First-principles data

* ordered In0.5Al0.5P (I-42d), (101) face, top layer half a plane of P, then In, from the bulk band edges: hybrid DFT (HSE06) electron affinity 3.2 eV
* rubidium perrhenate (RbReO4) (I41/a), (101) face, top layer Rb, then O, from the bulk band edges: DFT (r2SCAN) electron affinity 2.1 eV
* half-Heusler lithium zinc nitride, (311) face, top layer half a plane of Li, then Zn, from the bulk band edges: DFT (r2SCAN) electron affinity 2.6 eV
* Mg3CdO4 (Pmn21), (100) surface, ending in MgCdO2 over O, from the bulk band edges: hybrid DFT (HSE06) electron affinity 2.9 eV
* borcarite (Ca4Mg[B4O6(OH)6](CO3)2), (100) face, top layer H, then 2 O, from the bulk band edges: r²SCAN+rVV10 electron affinity 0.7 eV
* SrAlB3O7 (Cmme), (010) face, top layer SrO, then B, from the bulk band edges: hybrid DFT (HSE06) electron affinity -1.9 eV
* Ba2Ca2BiSbS (I4mm), (112) surface, ending in half a plane of Ca over Ba and Bi, from the bulk band edges: hybrid DFT (HSE06) electron affinity 1.9 eV
* ordered CdTe0.25Se0.75 (Pmm2), (001) face, top layer half a plane of Cd, then TeSe, from the bulk band edges: hybrid DFT (HSE06) electron affinity 4.3 eV
* baddeleyite titania, (010) face, top layer half a plane of O, then O, from the bulk band edges: hybrid DFT (HSE06) electron affinity 5.0 eV [experiment: TiO2 (phase not stated): electron affinity = 4.1 eV (from conduction band minimum versus vacuum)]
* orthorhombic zinc silicon nitride (Pna21), (100) face, top layer N, then ZnSi, N and N, from the bulk band edges: DFT (r2SCAN) electron affinity 2.5 eV
* MgZnMnF6 (P-31c), (10-11) face, top layer F, then F and Mg, from the bulk band edges: r²SCAN+U electron affinity 2.4 eV
* Ba12FeSi3S20 (Pm), (010) face, top layer 2 Ba, then S, from the bulk band edges: hybrid DFT (HSE06) electron affinity 2.9 eV
* BaIrSbO6 (P312), (10-11) face, top layer 2 O, then Ir, from the bulk band edges: hybrid DFT (HSE06) electron affinity 5.0 eV
* triclinic bismuth niobate, (011) face, top layer O, then O, O and Nb, from the bulk band edges: DFT (r2SCAN) electron affinity 4.8 eV
* NaGdO2 (I41/amd), (100) surface, ending in NaGdO2 over NaGdO2, from the bulk band edges: DFT (r2SCAN) electron affinity 0.1 eV
* ZnScInS4 (Imma), (011) face, top layer half a plane of In, then Zn, from the bulk band edges: DFT (r2SCAN) electron affinity 3.9 eV
* Ti3SnO8 (P2), (001) surface, ending in O over O and 2 Ti, from the bulk band edges: hybrid DFT (HSE06) electron affinity 4.1 eV
* ScInF6 (R-3), (10-14) face, top layer 2 F, then ScInF2, from the bulk band edges: DFT (r2SCAN) electron affinity 4.9 eV
* BaYCuS3 (Cmcm), (100) face, top layer BaYCuS3, then BaYCuS3, from the bulk band edges: DFT (r2SCAN) electron affinity 2.7 eV
* BaPr2NiO5 (Immm), (010) face, top layer 2 O, then BaPr2NiO, from the bulk band edges: hybrid DFT (HSE06) (remark: 4f levels left out) electron affinity 2.5 eV
* CuGaTeSe (Cc), (11-1) face, top layer Cu, then Se, from the bulk band edges: hybrid DFT (HSE06) electron affinity 4.1 eV
* DyCuW2O8 (P-1), (100) face, top layer half a plane of CuO2, then O, from the bulk band edges: DFT (r2SCAN) (remark: 4f levels left out) electron affinity 4.5 eV
* stannite-type copper magnesium tin sulfide, (001) face, top layer half a plane of Cu, then 2 S, from the bulk band edges: DFT (r2SCAN) electron affinity 4.4 eV
* PbSnTe2 (R-3m), (10-14) face, top layer PbSnTe2, then PbSnTe2, from the bulk band edges: hybrid DFT (HSE06) electron affinity 3.8 eV
* CdSnSbP (Cc), (110) face, top layer half a plane of Sb, then Cd, Sb and Sn, from the bulk band edges: hybrid DFT (HSE06) electron affinity 3.8 eV
* CaCoN (P42/mmc), (101) surface, ending in half a plane of Co over Ca, from the bulk band edges: hybrid DFT (HSE06) electron affinity 2.0 eV
* zinc gallate (ZnGa2O4) (Imma), (110) face, top layer half a plane of Ga, then ZnGaO4, from the bulk band edges: DFT (r2SCAN) electron affinity 4.3 eV
* Ag5(PO4)Se (P4/nmm), (001) surface, ending in Se over 4 Ag, from the bulk band edges: hybrid DFT (HSE06) electron affinity 4.5 eV
* Bi4CoAl7O18 (P2), (100) face, top layer Bi, then AlO4, from the bulk band edges: hybrid DFT (HSE06) electron affinity 1.8 eV
* RbAuUSe3 (Cmcm), (130) face, top layer Au, then Rb, from the bulk band edges: r²SCAN+rVV10 electron affinity 3.8 eV
* Ba2MgB6O12 (R-3), (0001) face, top layer Ba, then B3O6, from the bulk band edges: DFT (r2SCAN) electron affinity -0.6 eV
* Pd2CrO6 (P-1), (01-1) face, top layer 3 O, then Pd2Cr, from the bulk band edges: hybrid DFT (HSE06) electron affinity 7.2 eV